a-In-Ga-O (cation ratio In:Ga = 3:1), In atom (bonded to 6 O at 2.05 to 2.34 Å), pristine structure from quench run 2 / LAK on r2SCAN geometries (remark: such values missed their lab check, which had only other elements; a learned potential made the glass) / C_Q (e²qQ/h) of ¹¹⁵In 140 MHz
amorphous multicomponent oxide with In, Ga and Zn cations in a mole ratio of 3:1:2, In atom (bonded to 5 O; to 6 O without the defect; 3.77 Å from the defect) at interstitial H (charge +1; as a hydroxyl; nearest metals Zn at 2.4 Å, In at 2.5 Å, Ga at 2.6 Å, Ga at 2.9 Å and In at 2.9 Å) / HSE06 on r2SCAN geometries (remark: such values missed their lab check, which had only other elements; a learned potential made the glass; includes a lasting rearrangement of the glass) / C_Q (e²qQ/h) of ¹¹⁵In -231 MHz
amorphous phase of InGaZnO4 (3 K/ps quench), In atom (bonded to 5 O at 2.08 to 2.24 Å), pristine structure from quench run 1 / r2SCAN (remark: such values missed their lab check, which had only other elements; a learned potential made the glass) / C_Q (e²qQ/h) of ¹¹⁵In 405 MHz / quadrupolar asymmetry parameter ηQ 0.24
a-In-Ga-O (cation ratio In:Ga = 1:1), In atom (bonded to 5 O; 2.78 Å from the defect) at an O vacancy holding two H (charge +2; as one H on metal and a hydroxyl; the missing O was bonded to 2 In and 1 Ga; nearest metals Ga at 1.9 Å, In at 2.3 Å, In at 2.3 Å, Ga at 3.6 Å and In at 3.7 Å) / LAK on r2SCAN geometries (remark: such values missed their lab check, which had only other elements; a learned potential made the glass) / C_Q (e²qQ/h) of ¹¹⁵In 200 MHz
amorphous multicomponent oxide with In, Ga and Zn cations in a mole ratio of 2:1:1, In atom (bonded to 6 O; to 5 O without the defect; 2.83 Å from the defect) at interstitial H (charge -1; as a hydroxyl; nearest metals Zn at 2.5 Å, Ga at 2.8 Å, In at 2.8 Å, In at 3.0 Å and In at 3.0 Å) / LAK on r2SCAN geometries (remark: such values missed their lab check, which had only other elements; a learned potential made the glass; it may ionize in a larger cell; metals trap two of the electrons, and in HSE06 such forms are almost never as stable as charge +1) / C_Q (e²qQ/h) of ¹¹⁵In -124 MHz
amorphous multicomponent oxide with In, Ga and Zn cations in a mole ratio of 4:1:1, In atom (with a share of the trapped electrons; neighbours O at 2.12, 2.16, 2.21 and 2.24 Å; nearest metal Ga at 2.77 Å; 2.04 Å from the defect) at an O vacancy (charge 0; the missing O was bonded to 2 In, 1 Ga and 1 Zn; nearest metals Ga at 1.3 Å, In at 2.0 Å, In at 2.4 Å, Zn at 2.5 Å and In at 3.5 Å) / r2SCAN (remark: such values missed their lab check, which had only other elements; a learned potential made the glass) / C_Q (e²qQ/h) of ¹¹⁵In 327 MHz / quadrupolar asymmetry parameter ηQ 0.52
amorphous multicomponent oxide with In, Ga and Zn cations in a mole ratio of 1:2:1, In atom (bonded to 6 O at 2.11 to 2.35 Å), pristine structure from quench run 1 / r2SCAN with semicore states (remark: such values missed their lab check, which had only other elements; a learned potential made the glass) / C_Q (e²qQ/h) of ¹¹⁵In 228 MHz
In2O3 in the amorphous phase, In atom (bonded to 5 O at 2.06 to 2.28 Å) (the higher in coupling of 2 such), pristine structure from quench run 4 / r2SCAN (remark: such values missed their lab check, which had only other elements; a learned potential made the glass) / C_Q (e²qQ/h) of ¹¹⁵In 269 MHz / quadrupolar asymmetry parameter ηQ 0.59
a-In-Ga-O (cation ratio In:Ga = 1:5), In atom (bonded to 6 O; 3.86 Å from the defect) at an O vacancy holding one H (charge -1; as H on metal; the missing O was bonded to 3 Ga; nearest metals Ga at 1.9 Å, Ga at 2.0 Å, Ga at 2.6 Å, Ga at 3.2 Å and Ga at 3.4 Å) / r2SCAN (remark: such values missed their lab check, which had only other elements; a learned potential made the glass; metals trap two of the electrons, and in HSE06 such forms are almost never as stable as charge +1) / C_Q (e²qQ/h) of ¹¹⁵In -194 MHz / quadrupolar asymmetry parameter ηQ 0.50
amorphous In-Ga-Zn oxide (In:Ga:Zn = 1:3:2), In atom (bonded to 5 O; 3.32 Å from the defect) at an O vacancy holding one H (charge +1; as H on metal; the missing O was bonded to 1 In and 2 Ga; nearest metals Ga at 1.9 Å, Ga at 1.9 Å, In at 2.7 Å, Zn at 3.4 Å and In at 3.5 Å) / r2SCAN (remark: such values missed their lab check, which had only other elements; a learned potential made the glass) / C_Q (e²qQ/h) of ¹¹⁵In -236 MHz / quadrupolar asymmetry parameter ηQ 0.59
amorphous multicomponent oxide with In, Ga and Zn cations in a mole ratio of 2:1:2, In atom (bonded to 5 O; 3.86 Å from the defect) at an O vacancy (charge +2; the missing O was bonded to 2 In, 1 Ga and 1 Zn; nearest metals Ga at 2.1 Å, Zn at 2.4 Å, In at 2.4 Å, In at 2.6 Å and Ga at 3.2 Å) / LAK on r2SCAN geometries (remark: such values missed their lab check, which had only other elements; a learned potential made the glass) / C_Q (e²qQ/h) of ¹¹⁵In -315 MHz
amorphous multicomponent oxide with In, Ga and Zn cations in a mole ratio of 3:1:1, In atom (neighbours O at 2.06, 2.08, 2.14, 2.18 and 2.28 Å; nearest metal In at 3.22 Å; 2.65 Å from the defect) at interstitial H (charge +1; as a hydroxyl; nearest metals Ga at 2.5 Å, Zn at 2.6 Å, In at 2.7 Å, In at 2.9 Å and In at 3.1 Å) / LAK on r2SCAN geometries (remark: such values missed their lab check, which had only other elements; a learned potential made the glass) / C_Q (e²qQ/h) of ¹¹⁵In -279 MHz / quadrupolar asymmetry parameter ηQ 0.41
amorphous In-Ga-Zn oxide (In:Ga:Zn = 10:1:1), In atom (bonded to 4 O and 1 H; to 5 O without the defect; 2.08 Å from the defect) at an O vacancy holding one H (charge -1; as H on metal; the missing O was bonded to 3 In; nearest metals In at 2.1 Å, In at 2.1 Å, In at 3.1 Å, In at 3.6 Å and Ga at 3.7 Å) / HSE06 on r2SCAN geometries (remark: such values missed their lab check, which had only other elements; a learned potential made the glass; it may ionize in a larger cell; metals trap two of the electrons, and in HSE06 such forms are almost never as stable as charge +1; includes a lasting rearrangement of the glass) / C_Q (e²qQ/h) of ¹¹⁵In -270 MHz
a-In-Ga-O (cation ratio In:Ga = 2:1), In atom (bonded to 5 O; to 6 O without the defect; 3.62 Å from the defect) at an O vacancy (charge 0; the missing O was bonded to 1 In and 2 Ga; nearest metals Ga at 2.0 Å, In at 2.1 Å, Ga at 2.3 Å, In at 2.4 Å and In at 3.2 Å) / LAK on r2SCAN geometries (remark: such values missed their lab check, which had only other elements; a learned potential made the glass) / C_Q (e²qQ/h) of ¹¹⁵In 305 MHz
a-In-Zn-O (cation ratio In:Zn = 1:1), In atom (bonded to 6 O at 2.16 to 2.25 Å), pristine structure from quench run 3 / r2SCAN (remark: such values missed their lab check, which had only other elements; a learned potential made the glass) / C_Q (e²qQ/h) of ¹¹⁵In 122 MHz / quadrupolar asymmetry parameter ηQ 0.68
amorphous multicomponent oxide with In, Ga and Zn cations in a mole ratio of 4:2:3, In atom (bonded to 6 O at 2.08 to 2.46 Å), pristine structure from quench run 2 / r2SCAN with semicore states (remark: such values missed their lab check, which had only other elements; a learned potential made the glass) / C_Q (e²qQ/h) of ¹¹⁵In -208 MHz